compound	symmetry	case	functional	remark	result
amorphous InGaZnO4 of low density (5.24 g/cm³)	-	Zn atom (bonded to 4 O; 2.96 Å from the defect) at an O vacancy holding one H (charge -1; as H on metal; the missing O was bonded to 1 In, 1 Ga and 1 Zn; nearest metals Ga at 1.5 Å, Zn at 1.7 Å, In at 2.3 Å, Zn at 3.0 Å and Zn at 3.3 Å)	DFT (r2SCAN)	such values missed their lab check; a learned potential made the glass; it may ionize in a larger cell; metals trap two of the electrons, and in HSE06 such forms are almost never as stable as charge +1	electric quadrupole interaction constant C_Q(⁶⁷Zn) -15.7 MHz; quadrupole asymmetry parameter η 0.60
4H-silicon carbide	-	F interstitial complexed with a Si-on-C antisite, 4H polytype, charge 0, spin 1/2, on the hexagonal site of C, about Cs symmetry, nucleus: Si with 1 F at 1.90 Å and 4 Si at 2.18 to 2.24 Å, part of the defect and with the most spin	r2SCAN on HSE06 geometries	this charge is never the stable one	spin density integrated over the atom's Voronoi cell 0.223 electrons
monoclinic HfO2	P21/c	vanadium (V, which isn't a vacancy) on Hf's site, charge -2, spin 3/2, about C1 symmetry, nucleus: O with 3 Hf at 2.09 to 2.19 Å and 1 V at 2.20 Å, 2.2 Å from the atom with the most spin	r2SCAN on HSE06 geometries	in a test radical the isotropic part was over 25% off the all-electron value	¹⁷O Fermi contact term 0.07 MHz; anisotropic ¹⁷O hyperfine coupling constant b (A∥ = a + 2b) 0.30 MHz
OH-terminated amorphous SiO2 (4.1 OH nm⁻²)	-	Hf atom (in C12H28HfO4; bonded to 4 O, and to O of the surface) of reacted Hf(OiPr)4 (split into C9H21HfO3 (on O) and C3H7O (on Si)), coverage 0.34 per nm²	r2SCAN ΔSCF on r2SCAN+rVV10 geometries	its lab check passed, but had no case like this; one small patch, and a learned potential made the glass; the surface is metastable, as it has a lower form; its calibration, in a metal, may not carry over; other products may be lower; less sure for a transition metal in a compound	binding energy E_b of the hafnium 4f7/2 level with respect to the vacuum level of the surface without adsorbates (calibrated to one measured line) 21.29 eV
amorphous In-Ga oxide (In:Ga = 3:1)	-	In atom (bonded to 4 O and 1 H; to 5 O without the defect; 1.97 Å from the defect) at an O vacancy holding one H (charge +1; as H on metal; the missing O was bonded to 3 In and 1 Ga; nearest metals In at 2.1 Å, In at 2.1 Å, Ga at 2.4 Å, In at 2.6 Å and In at 3.6 Å)	LAK on r2SCAN geometries	such values missed their lab check, which had only other elements; a learned potential made the glass	¹¹⁵In quadrupole coupling C_Q (eQV_zz/h) -199 MHz
nickel monosilicide	Pnma	substitutional La impurity at the Ni site	DFT (r2SCAN)	-	QTAIM atomic charge q(La) 1.17 e; La magnetic moment 0 μ_B; trace of the relaxation volume tensor 27.8 Å3; nearest La–Ni separation 2.60 Å; nearest La–Si separation 2.75 Å
aluminum	Fm-3m	F-N complex (off-center substitutional F at the Al site, interstitial N), 108-site supercell, 3.16 Å apart, sharing no host neighbours, F beside 3 Al, N beside 3 Al	RPBE on rescaled r2SCAN geometries	not checked against measurements; may include binding to the vacancy beside F; the interaction reaches far, so further shells and periodic images may matter	pair binding energy (positive when binding is favorable) -0.563 eV
MoS2 (2H polytype, P63/mmc) containing 5.8×10²⁰ N atoms per cm³ on 1.56% of its S lattice sites	-	bulk layered crystal, periodic array of neutral dopants, at the undoped r2SCAN+rVV10 lattice, no spin-orbit coupling	r2SCAN on r2SCAN+rVV10 geometries	not checked against measurements; the mass is rough, as the band is strongly mixed	doped-to-undoped band velocity ratio at the Fermi surface, corrected for supercell band folding 0.82
[1-100] symmetric tilt grain boundary with (11-22) boundary plane in hcp Ru	-	pulled along its normal at 0 K with the lateral lattice held, 44-site bicrystal 4.7 Å across at its narrowest with boundaries 13 Å apart, 450 eV cutoff	DFT (r2SCAN)	not checked against measurements	last normal stress before it first gives way 37.5 GPa
In–P oxidation by Br2(aq) in InP modeled as the In(OH)2(H2O)-PH2 cluster	-	3 further explicit waters, etchant at 1 mol/L, multistep oxidation	r2SCAN-D4/SMD//B3LYP-D4	this method missed its lab check; the change with temperature is unreliable; rough, as its top isn't a saddle; the metal has fewer neighbors than in many solids, so may react far more easily than its film; the metal may hold too few waters; ωB97M-V's barriers on metals are below measured ones	common logarithm of the transition-state theory (TST) rate per bond per second in 1 molar etchant at 80 °C 9.7
Si3H8* on CsCl-structured RuSi(110), Ru/Si-terminated, precovered with 7.2 Cl nm⁻²	-	0.97 nm² cell	rev-vdW-DF2	this method missed its lab check on clean surfaces; the surface itself rearranges; the layer rearranges into a higher form than its reference, and a lower one may exist; it may split as it lands	ΔE_ads (negative for stable adsorption) -2.20 eV
protonolysis reaction MoO2(OH)Cl(g) + H2O(g) → MoO2(OH)2(g) + HCl(g)	-	-	transition-state theory with Eckart tunneling on PBE0-D3(BJ)//ωB97X-D3(BJ)	the same calculation in ωB97M-V missed its lab check on rates	log10 k at 100 °C (high-pressure limit, k in cm³ molecule⁻¹ s⁻¹) -19.7; log10 k at 200 °C (high-pressure limit, k in cm³ molecule⁻¹ s⁻¹) -18.4; log10 k at 300 °C (high-pressure limit, k in cm³ molecule⁻¹ s⁻¹) -17.6; log10 k at 400 °C (high-pressure limit, k in cm³ molecule⁻¹ s⁻¹) -16.9